Simulation summary

Q: What does mBEEF give for CsWBr6 [R-3m]?
A: The calculated bandgap energy is 0.00 eV.